According to DFT (r2SCAN), MgCoAl4 (space group Pmma) has a real permittivity ε′ at 633 nm of 5.0 and an ε$_2$ at 633 nm of 35.
At the r2SCAN+U level, PbFe2(SeO3)4 (space group P1) shows a heat of formation of -1.21 eV/atom.